Computed values

| crystal | case | functional | remark | thermodynamic energy threshold E_thr at 0 K [eV] |
|---|---|---|---|---|
| gas-phase reaction e + SCl → S⁺ + Cl + 2e | - | B2GP-PLYP-D3(BJ)//ωB97X-D3(BJ) | not checked against measurements | 13.05 |
| the gas-phase dissociative electron attachment e⁻ + NHEt → NEt⁻ + H | parent molecule: ethylaminyl radical | r2SCAN-D4//ωB97X-D3(BJ) | not checked against measurements | 3.28 |
| dissociative attachment process e + CCl3O → Cl⁻ + COCl2 in the gas phase | parent molecule: trichloromethoxy radical | PBE0-D3(BJ)//ωB97X-D3(BJ) | not checked against measurements | -4.03 |
| gas-phase dissociative ionization e⁻ + SnH3(NMe2) → SnH2(NMe2) + H⁺ + 2 e⁻ | - | CCSD(T)//ωB97X-D3(BJ) | not checked against measurements | 16.62 |
| gas-phase dissociative electron attachment e⁻ + AlH(nBu) → AlH + nBu⁻ | - | PBE0-D3(BJ)//ωB97X-D3(BJ) | not checked against measurements | 2.05 |
| gas-phase electron-impact dissociative ionization ReOCl + e⁻ → O⁺ + ReCl + 2e⁻ | - | CCSD(T)//ωB97X-D3(BJ) | not checked against measurements; some of this molecule's thresholds have a large triples correction; a ground state's spin is unsure | 20.12 |
| the gas-phase dissociative electron attachment e⁻ + CClBr2I → CClBr2⁻ + I | - | r2SCAN-D4//ωB97X-D3(BJ) | not checked against measurements | -0.73 |
| H⁻ formation from gaseous CrH2 by electron-induced ion-pair dissociation, leaving CrH⁺ | - | CCSD(T)//ωB97X-D3(BJ) | not checked against measurements | 9.00 |
| electron-impact cracking of IrO2H gas to Ir(O)H⁺ + O + 2e⁻ | - | CCSD(T)//ωB97X-D3(BJ) | not checked against measurements; a large triples correction | 15.50 |
| neutral loss of NCO on electron ionization of gaseous MgCl(NCO) (products: MgCl⁺ + NCO + 2 e⁻) | - | CCSD(T)//ωB97X-D3(BJ) | not checked against measurements | 12.49 |
| gas-phase dissociative electron attachment e⁻ + SbMe2(NHMe) → SbMe2⁻ + NHMe | - | r2SCAN-D4//ωB97X-D3(BJ) | not checked against measurements | 1.50 |
| gas-phase negative ion formation via e⁻ + MoSF2 → MoSF⁻ + F | - | B2GP-PLYP-D3(BJ)//ωB97X-D3(BJ) | not checked against measurements; spin-contaminated; a ground state's spin is unsure | 3.67 |
| electron-impact cracking of AsF5 gas to AsF4⁺ + F + 2e⁻ | - | CCSD(T)//ωB97X-D3(BJ) | not checked against measurements | 13.72 |
| gas-phase negative ion formation via e⁻ + IrI(CO)2 → Ir(CO)2⁻ + I | - | PBE0-D3(BJ)//ωB97X-D3(BJ) | not checked against measurements | 0.87 |
| gas-phase dissociative electron attachment e⁻ + TeHPh → TeH + Ph⁻ | - | CCSD(T)//ωB97X-D3(BJ) | not checked against measurements | 1.56 |
| gas-phase dissociative ionization e⁻ + AlF3(SMe2) → AlF3⁺ + Me2S + 2 e⁻ | - | B2GP-PLYP-D3(BJ)//ωB97X-D3(BJ) | not checked against measurements | 15.69 |